Simulation summary

Ba$_2$MoN$_2$ in Pmmn, #59
functional: DFT (r2SCAN)
cell volume per atom: 21.8 A^3/atom

ScRu$_3$Ge in Fm$\bar{3}$m, #225
functional: DFT (r2SCAN)
formation energy: -0.33 eV atom⁻¹

VMo$_2$O$_5$ in Cc, #9
functional: r2SCAN+U
ρ: 5.78 g/cc
E$_{compound}$ − E$_{competing}$ phases: 38 meV/atom

HfTaN3 in Pnma
functional: r2SCANh
formation energy: -1.48 eV atom⁻¹

Sr2Y2Se5 in C2/m
functional: DFT (r2SCAN)
formation energy: -2.28 eV atom⁻¹

Cd2TeSe in R3m
functional: r2SCAN+rVV10
net spin moment: 0.00 μB per atom

Al$_2$BiSb in P$\bar{4}$m2, #115
functional: r2SCAN+rVV10
formation energy: -0.10 eV atom⁻¹

Co$_3$ZnGa$_3$ in Pmm2, #25
functional: DFT (r2SCAN)
net spin moment: 0.01 μB per atom

KBaAuTe in P4/nmm
functional: DFT (r2SCAN)
ρ: 5.90 g/cc
E$_{compound}$ − E$_{competing}$ phases: 126 meV/atom
cohesive energy of the solid: 3.32 eV atom⁻¹

WGaSi in P6$_1$22, #178
functional: DFT (r2SCAN)
formation energy: -0.11 eV atom⁻¹

InTaO in P4/nmm, #129
functional: DFT (r2SCAN)
formation energy: -1.05 eV atom⁻¹

MnCoRhSi in F$\bar{4}$3m, #216
functional: DFT (r2SCAN)
shear elastic modulus: 96 GPa
Young's modulus E: 252 GPa